Computed values

Ba2SrTaO6 (space group P2_1/c) was studied in HSE, where its largest absolute integrated magnetization in any O atomic sphere equals 0.25 μ_B.

Within r²SCAN+rVV10, CsAmTe2 (space group R-3m) is found to have a heat of formation of -1.44 eV per atom.